{"formula": "SrGeF", "sg": "R-3m", "case": "T/K = 300", "xc": "r²SCAN", "frequency below which heat is carried in 100 nm grains (50%) [cm-1]": 81, "frequency below which heat is carried in 100 nm grains (90%) [cm-1]": 137}
{"formula": "TiTaO4", "sg": "I41md", "xc": "PBEsol+U", "electronic permittivity": 5.49, "ionic permittivity": 33.9, "refractive index": 2.34, "birefringence": 0.065, "reflectance below the gap": 0.161, "electronic polarisability [Å³ per formula unit]": 9.83}